Task: estimate the DFT-PBEsol result for the strontium gold zinc silicide SrAuZnSi2 [#119].
Answer: compression modulus 88 GPa

Q: What does BEEF-vdW give for the yttrium indium selenide YInSe3 [#8]?
A: The average volume per atom is 31.1 Å³/atom.

Q: What does DFT (LDA) give for HgPb2CdSTe3 [#6] (remark: doubtful: it includes the strain energy of another functional's geometry)?
A: The ΔE_mix vs. Pm Cd3HgSTe3 and Pm Pb3HgSTe3 is 41.82 meV atom⁻¹.

Q: What does DFT-PBEsol give for CsRbAgSb [P21/m] (remark: without LO-TO splitting)?
A: The highest phonon wavenumber at q = 0 (without LO–TO splitting) is 193 1/cm.

Q: What does DD-r2SCANH give for caesium hexafluorozirconate (Cs2ZrF6) [#164]?
A: The calculated band-gap energy is 12.33 eV.

Task: estimate the Hartree-Fock result for Ca2Sb2O7 [C2/m].
Answer: lowest Γ-point phonon frequency excluding acoustic modes (imaginary reported as negative) 86.88 1/cm

Task: estimate the DFT (r2SCAN) result for the Ag-Al compound Ag2Al [#189].
Answer: average DOS within approximately ±0.2 eV of the Fermi level 0.252 states/eV per atom

Q: What does hybrid DFT (HSE06) give for TlScLi2S2Se2 [#1] (-0.75% uniaxial strain along [010])?
A: The distance from thallium to the furthest atom in its first coordination sphere is 2.640 Å and the mean lateral strain ε_lat is 0.297 %.